NaPS₂ [C2/c, #15]
functional: r²SCAN
density: 2.04 g/cm³
energy above competing phases: 26 meV/atom
cohesive energy: 3.37 eV/atom

Zr6CO2 [P-31m]
functional: r²SCAN
density: 6.71 g/cm³
energy above competing phases: 71 meV/atom
cohesive energy: 6.79 eV/atom
states at Fermi level: 0.82 per eV per atom

RbZn(NO₂)₃ [R3, #146]
functional: r²SCAN
density: 3.48 g/cm³
cohesive energy: 3.75 eV/atom

LiAg(SO₄)₂ [P2₁/c, #14]
functional: r²SCAN
density: 3.42 g/cm³
energy above competing phases: 44 meV/atom
cohesive energy: 4.03 eV/atom

Sn₂WO₅ [C2/m, #12]
functional: r²SCAN
density: 6.22 g/cm³
energy above competing phases: 74 meV/atom
cohesive energy: 5.38 eV/atom

PtB₈O₆ [P3̄, #147]
functional: r²SCAN
density: 3.57 g/cm³
cohesive energy: 6.18 eV/atom
states at Fermi level: 0.099 per eV per atom

TiTa2C2 [R-3m]
functional: r²SCAN
density: 11.65 g/cm³
energy above competing phases: -34 meV/atom
cohesive energy: 8.02 eV/atom
states at Fermi level: 0.19 per eV per atom

Cs₃Ga₈Pb [I4̄m2, #119]
functional: r²SCAN
density: 5.62 g/cm³
energy above competing phases: 58 meV/atom
cohesive energy: 2.48 eV/atom
states at Fermi level: 0.33 per eV per atom

MgVO₂ [P4/mmm, #123]
functional: r²SCAN+U
density: 4.56 g/cm³
energy above competing phases: 19 meV/atom

RbNi₃HgS₂ [R3̄m, #166]
functional: r²SCAN
density: 5.62 g/cm³
energy above competing phases: 41 meV/atom
cohesive energy: 3.54 eV/atom
states at Fermi level: 0.43 per eV per atom

PrPdP [P6₃/mmc, #194]
functional: r²SCAN
density: 7.49 g/cm³
energy above competing phases: -60 meV/atom
states at Fermi level: 0.29 per eV per atom

LiLaIn2I6 [R3]
functional: r²SCAN+rVV10
density: 4.58 g/cm³
energy above competing phases: 70 meV/atom
cohesive energy: 3.11 eV/atom

Hf₂CP [P6₃/mmc, #194]
functional: r²SCAN
density: 10.95 g/cm³
energy above competing phases: 25 meV/atom
cohesive energy: 7.17 eV/atom
states at Fermi level: 0.37 per eV per atom

TlBiMo₂O₈ [I222, #23]
functional: r²SCAN
density: 6.05 g/cm³
cohesive energy: 5.06 eV/atom

Mg₂Pt₂Al [I4/mmm, #139]
functional: r²SCAN
density: 9.69 g/cm³
energy above competing phases: 115 meV/atom
cohesive energy: 4.49 eV/atom
states at Fermi level: 0.24 per eV per atom

LiOs2Be7Si2 [P3m1]
functional: r²SCAN
density: 7.22 g/cm³
energy above competing phases: 50 meV/atom
cohesive energy: 4.78 eV/atom
states at Fermi level: 0.21 per eV per atom

CuCoMn₂O₆ [R3, #146]
functional: r²SCAN+U
density: 5.66 g/cm³
states at Fermi level: 0.35 per eV per atom

Mg6CoGe2H6 [Immm]
functional: r²SCAN
density: 3.09 g/cm³
cohesive energy: 2.74 eV/atom
states at Fermi level: 0.104 per eV per atom

Mo₂CH [P4/mmm, #123]
functional: r²SCAN
density: 8.84 g/cm³
energy above competing phases: 141 meV/atom
cohesive energy: 5.32 eV/atom
states at Fermi level: 0.49 per eV per atom

SbBO₄ [I4̄, #82]
functional: r²SCAN+rVV10
density: 4.26 g/cm³
energy above competing phases: 178 meV/atom
cohesive energy: 5.18 eV/atom

RhCuH [P4/mmm, #123]
functional: r²SCAN
density: 9.89 g/cm³
energy above competing phases: 45 meV/atom
cohesive energy: 3.86 eV/atom
states at Fermi level: 0.73 per eV per atom

CaMgPd₂ [Fm3̄m, #225]
functional: r²SCAN
density: 6.18 g/cm³
energy above competing phases: 75 meV/atom
cohesive energy: 3.62 eV/atom
states at Fermi level: 0.37 per eV per atom

auric bromide (AuBr₃) [I4/mcm, #140]
functional: r²SCAN+rVV10
density: 5.83 g/cm³
cohesive energy: 2.20 eV/atom

Li₂TlAlS₄ [Pmn2₁, #31]
functional: r²SCAN+rVV10
density: 3.63 g/cm³
energy above competing phases: -1 meV/atom
cohesive energy: 3.82 eV/atom